First-principles data

Pt₂SnS₄Se₂ (P3m1), +1.5% biaxial strain in (0001), no Poisson relaxation by r2SCAN+D3(BJ) → E_strain 6.195 meV per atom, ⟨σ∥⟩ (tension positive) 3.158 GPa
B2 AlFe, under biaxial strain of -0.8% in the (111) plane by EAM (force field) → E_strain 1.031 meV per atom, ⟨σ∥⟩ (tension positive) -1.570 GPa
NiPd₄Co₅ (P3m1), -2% strain applied along the [11̄00] axis by EAM (force field) → E_strain 2.588 meV per atom, σ (uniaxial, tension positive) -3.208 GPa
M-Nb₂O₅, +2% strain applied along the [110] axis by r2SCAN meta-GGA → E_strain 4.583 meV per atom, σ (uniaxial, tension positive) 4.861 GPa
TaLaBa₂O₆ (C2/m), uniaxially strained by +1% along [100], zero transverse strain by GGA-PBEsol → E_strain 0.862 meV per atom, σ (uniaxial, tension positive) 2.079 GPa
Hg₄SSe₂Te (R3m), under biaxial strain of +1.5% in the (101̄0) plane by GGA-PBEsol → E_strain 2.430 meV per atom, ⟨σ∥⟩ (tension positive) 0.952 GPa
LaAu6Si2 (P4/mmm), -1.6% biaxial strain in the (001) plane by GGA-PBEsol (remark: doubtful) → E_strain 2.189 meV per atom
Ba2SrTi3O9 (Cm), +4.5% shear strain between [001] and [100] by r2SCAN meta-GGA → E_strain 7.518 meV per atom, shear stress component 4.711 GPa
ordered Hf₀.₂₅Zr₀.₇₅N (C2/m), uniaxially strained by +1.5% along [100], zero transverse strain by SevenNet-l3i5 (machine-learned potential) → E_strain 3.046 meV per atom, σ (uniaxial, tension positive) 5.299 GPa
Hf4MoSi3 (I4/mcm), +1.6% biaxial strain in the (110) plane, other dimensions held by r2SCAN meta-GGA (remark: doubtful) → E_strain 10.70 meV per atom
Na₂SiMoN₄ (I4̄), under biaxial strain of +3% in the (001) plane by GGA-PBEsol → E_strain 7.844 meV per atom, ⟨σ∥⟩ (tension positive) 3.026 GPa
Li₅HF₄ (R3̄m), under biaxial strain of +1.5% in the (0001) plane by PET-MAD-S 1.6+D3(BJ) (machine-learned potential) → E_strain 1.783 meV per atom, ⟨σ∥⟩ (tension positive) 2.376 GPa
MgTe (P4₂/mnm), -0.5% strain applied along the [100] axis by r2SCAN+SOC → E_strain -0.032 meV per atom, σ (uniaxial, tension positive) -0.009 GPa
ordered Bi₂S₁.₅Te₁.₅ (Cm), under biaxial strain of -3% in the (0001) plane by PET-OMat-S+D3(BJ) (machine-learned potential) → E_strain 11.04 meV per atom, ⟨σ∥⟩ (tension positive) -1.950 GPa
K2NiF4-type Ca₂GeO₄, under biaxial strain of +1.5% in the (001) plane by PET-OMat-S (machine-learned potential) → E_strain 3.523 meV per atom, ⟨σ∥⟩ (tension positive) 3.028 GPa
GaInB₂As₄ (P1), under biaxial strain of -0.75% in the (001) plane by SevenNet-0+D3(BJ) (machine-learned potential) → E_strain 0.519 meV per atom, ⟨σ∥⟩ (tension positive) -0.616 GPa